First-principles data

- C15 Laves phase Pt2Ba: r²SCAN magnetic moment per atom 0.00 μB/atom
- K2Tl2Al3F13 [P2/m]: r²SCAN+rVV10 magnetic moment per atom 0.00 μB/atom
- Y2LaH4 [R-3m]: r²SCAN magnetic moment per atom 0.08 μB/atom
- AgBI4 [Aea2]: r²SCAN+rVV10 magnetic moment per atom 0.00 μB/atom
- Fe4La3SrO12 [P2_1/m]: r²SCAN+U (remark: the magnetic order is undecided) magnetic moment per atom 0.00 μB/atom
- TaWB4 [P-6m2]: r²SCAN magnetic moment per atom 0.00 μB/atom
- Sn4As3 [R-3m]: r²SCAN+rVV10 magnetic moment per atom 0.00 μB/atom
- CaSrBaP2 [P2_1/m]: r²SCANh magnetic moment per atom 0.00 μB/atom